YbAl3 (space group Pm-3m), (111) surface, 9.7 Å film by PET-OMat-S (machine-learned potential) → E_surf 1.09 J/m2